First-principles data

| Formula | Symmetry | Theory | Theoretical E_g [eV] |
|---|---|---|---|
| K3Al12O4N10 | I-42m | HSE06 hybrid DFT | 0.00 |
| Sc3TaC4 | Pm-3m | r2SCAN meta-GGA | 0.00 |
| SrMgTaN3 | Cmcm | r2SCAN meta-GGA | 1.67 |
| Cu2MgGeSe4 | Pmn21 | HSE06 hybrid DFT | 1.33 |